Within MACE-MPA-0 (machine-learned potential), the (11-20) surface of TiHfCN (space group R3m) (7.9 Å film) is found to have a surface energy σ of 2.96 J m⁻².